First-principles data

formula; theory; result
oxygen on Tc(0001); r2SCAN (VASP, free layers: 2, k points: 12, layers: 4); "O chemisorption energy at 1/4 ML -3.76 eV; surface-normal vibrational wavenumber of O at 1/4 ML 519 cm-1"
Σ5 twist (100) grain boundary in Mo, second form, with S in hole 2; r2SCAN (our DFT code, on a learned potential's structure); specific resistance AR 1.343 fΩ m²
P hopping along Si²⁺-O-Si⁴⁺ at a Si(111)/SiO2 interface, model A (across 5: Si-O-Si 130°) at +0.4% strain; HSE; migration barrier Em 1.90 eV
W Σ3(112) GB with interstitial F (site 1), interstitial Si (site 3) and substitutional S (tight site) in a 3× supercell; r2SCAN (our DFT code, on a learned potential's structure, coarse mesh); GB segregation energy E_seg per defect -0.16 eV
Al_Ge at the a-Ti0.50(Si,Ge)0.50/Si0.5Ge0.5 contact (plane 5, site 3, 1 Ge + 3 Si neighbours, sample 4); a tunnelling model on HSE06 with spin–orbit coupling; common logarithm of the specific contact resistance ρc in Ω·cm² -9.37
Σ17(410) molybdenum grain boundary; r2SCAN (VASP, on a learned potential's structure, cutoff ev: 450, mesh ang: 45, semicore: True); γGB 2.172 J/m^2
Σ5(210) grain boundary in Cu with a vacancy at the loose site in a 2-fold supercell; r2SCAN (CP2K, on a learned potential's structure, mesh ang: 28, transmission mesh ang: 130); specific resistance AR 0.292 fΩ m²
phosphorus substituted for silicon at site 5 (next to 1 Ti and 4 Si) in atomic layer 1 of wide sample 6 of an amorphous Ti0.50Si0.50 contact on silicon; r2SCAN (VASP, unrelaxed, k points: 3); "segregation energy relative to the bulk -0.4 eV; shift in the Schottky barrier for electrons -0.089 eV"
As-doped a-Ti0.50Si0.50/Si contact (wide-cell sample 6, dopant on Si site 6 in plane 4, with 4 Si neighbors); r2SCAN (VASP, relaxed); "segregation energy relative to the bulk -0.42 eV; shift in the Schottky barrier for electrons -0.384 eV; volume change on adding the dopant 1.18 Å³"
silicon moving by the Si(0)-Si(3+)-O route at the boundary of SiO2 with (001)-oriented silicon (entry 1 of model A, Si-Si length 2.39 Å, Si-O-Si angle 118 deg); HSE; "defect formation energy E_form, taking the atom in crystalline silicon as the reference 3.57 eV; net energy change on hopping 0.830 eV"
O–Sn_Si–O hop of Si at Si(110)/SiO2 (model D, site 18, Sn at the Si⁴⁺ position, θ(Si–O–Si) = 130°, 127°); r2SCAN (CP2K, relaxed, arrangements: 3); net energy change on hopping 0.320 eV
atom of tin inserted among 4 Ti and 5 Si neighbours in a void of the amorphous Ti0.50Si0.50 contact film on Si (sample no. 23, site no. 1); r²SCAN; "volume change on adding the dopant 18.0 Å³; residual ΔE after dopant removal 0.00058 eV; absolute residual volume change after dopant removal 0.030 Å³"
a Σ11(113) grain boundary in Cu with C in hole 1 and C in hole 3, in a 3-fold cell; PET-MAD (a learned potential); "GB segregation energy E_seg per defect -0.53 eV; γGB -0.19 J/m^2; excess volume Vex 0.522 Å"
B for Si in plane 2 (site 2, with 4 Si as neighbours) at a contact of amorphous Ni0.50Si0.50 on Si, sample 3; r2SCAN (VASP, unrelaxed, k points: 2); "segregation energy relative to the bulk -0.23 eV; shift in the Schottky barrier for electrons 0.269 eV"
wide sample 3 of an amorphous Ti0.50(Si,Ge)0.50 contact to Si0.5Ge0.5 with S inserted in a void within the film (site 1, next to 1 Ti, 3 Ge and 3 Si); r2SCAN (VASP, relaxed, k points: 3); "segregation energy relative to the bulk -2.15 eV; shift in the Schottky barrier for electrons -0.066 eV; volume change on adding the dopant 9.90 Å³"
Sb-for-Si substitution in layer 2 of a-Ti0.50Si0.50/Si interface sample 11 (site 4, NN: 3 Ti + 2 Si); HSE06 (our DFT code, unrelaxed, k points: 2, spin orbit: False); "segregation energy relative to the bulk -1.97 eV; shift in the Schottky barrier for electrons -0.127 eV"
Ru (10-12) GB + S interstitial (site #2); r2SCAN (VASP, on a learned potential's structure, cutoff ev: 450, mesh ang: 32, semicore: True); GB segregation energy E_seg per defect -1.61 eV
Se-doped a-Ni0.50Ge0.50/Ge contact (sample 3, dopant on Ge site 2 in the film, coordination 2 Ni + 3 Ge); r2SCAN (our DFT code, on VASP's structure); "segregation energy relative to the bulk -1.58 eV; shift in the Schottky barrier for electrons -0.134 eV"
Sb-on-Si defect in atomic layer 2 (site 4, next to 4 Si atoms) of the Si/amorphous Pt0.50Si0.50 junction, sample 2; r²SCAN; "volume change on adding the dopant 10.0 Å³; residual ΔE after dopant removal 0.00070 eV; absolute residual volume change after dopant removal 0.34 Å³"
+2%-strained cobalt (0001) surface with adsorbed O atoms; r2SCAN (VASP); "O chemisorption energy at 1/4 ML -2.89 eV; ΔE_ads(O, 1/4 → 1/2 ML) -2.14 eV; differential O adsorption energy from 1/2 to 1 ML -1.33 eV"
Ga hopping along Si⁰-Si³⁺-O at a rough Si(001)/SiO2 interface (entry 2: Si-Si 2.27 Å, Si-O-Si 124°) with charge +1; HSE06 (CP2K, on relaxed structures, spin orbit: False, test path: True); migration barrier Em 4.55 eV
B-on-Si defect in atomic layer 3 (site 2, next to 4 Si atoms) of the Si/amorphous Ti0.50Si0.50 junction, sample 22; r²SCAN; "volume change on adding the dopant -10.3 Å³; residual ΔE after dopant removal 0.0010 eV; absolute residual volume change after dopant removal 0.016 Å³"
a Σ11(113) grain boundary in Ir with N in hole 1; r2SCAN (our DFT code, on a learned potential's structure, mesh ang: 28, transmission mesh ang: 130); specific resistance AR 0.939 fΩ m²
-1.4%-strained iridium (111) surface with adsorbed O atoms; RPA (VASP, free layers: 3, k points: 12, layers: 6); O chemisorption energy at 1/4 ML -1.65 eV